transition-state theory on ωB97M-V//r2SCAN+rVV10 run on Si(100)-(2×1), with one H on each dimer atom, reaction Si-H* + Hf(NEtMe)4 → Si-NEtMe* + HfH(NEtMe)3 (ligand's swap with surface hydrogen), 1.18 nm² cell (remark: not checked against measurements; crowded by its periodic images; the products lie above the transition state) finished: log10 of the surface reaction rate constant in s⁻¹, starting from the adsorbed state, at 100 °C = -1.1, log10 of the surface reaction rate constant in s⁻¹, starting from the adsorbed state, at 200 °C = 1.8, log10 of the surface reaction rate constant in s⁻¹, starting from the adsorbed state, at 300 °C = 3.7, log10 of the surface reaction rate constant in s⁻¹, starting from the adsorbed state, at 400 °C = 5.1
transition-state theory on ωB97M-V//r2SCAN+rVV10 with a CCSD(T) cluster correction run on amorphous SiO2 with 4.1 OH per nm², reaction O-H* + O-AlEt2* → (O)2AlEt* + C2H6 (later ligand exchange; following O-H* + AlEt3 → O-AlEt2* + C2H6; the grafted Al is bonded to one O and one OH of the surface), 1.45 nm² cell (remark: r2SCAN+rVV10 missed its lab check on barriers; a higher saddle may lie on the way; one patch of a glass that a learned potential made) finished: log10 of k in 1/s for the activated step at a temperature of 100 °C = 4.6, log10 of k in 1/s for the activated step at a temperature of 200 °C = 6.2, log10 of k in 1/s for the activated step at a temperature of 300 °C = 7.2, log10 of k in 1/s for the activated step at a temperature of 400 °C = 8.0
transition-state theory on ωB97M-V//r2SCAN+rVV10 with a CCSD(T) cluster correction run on H-covered Si(001)-2×1, reaction SnCl4(g) + H* → SnCl3* + HCl(g) (exchange with a surface group; the two bonds swap partners) at a surface Ge atom next to Si, 2.36 nm² cell (remark: not checked against measurements; a lower path may exist) finished: log10 of the surface reaction rate constant in s⁻¹, starting from the adsorbed state, at 800 °C = 5.9, log10 of the surface reaction rate constant in s⁻¹, starting from the adsorbed state, at 1000 °C = 7.1